{"formula": "LiMgP", "sg": "P4/nmm", "xc": "PET-OMat-S (machine-learned potential)", "remark": "doubtful: the cell is unstable against strain in DFT", "elastic stiffness constant C11 [GPa]": 91.80, "elastic stiffness constant C12 [GPa]": -1.49, "elastic stiffness constant C13 [GPa]": 20.76, "elastic stiffness constant C33 [GPa]": 85.91, "elastic stiffness constant C44 [GPa]": -37.24}
{"formula": "ZnSn₄S₅", "sg": "I4/mmm, #139", "xc": "PET-OMAD-S (machine-learned potential)", "elastic stiffness constant C11 [GPa]": 76.72, "elastic stiffness constant C12 [GPa]": 48.29, "elastic stiffness constant C13 [GPa]": 16.80, "elastic stiffness constant C33 [GPa]": 64.75, "elastic stiffness constant C44 [GPa]": -15.36}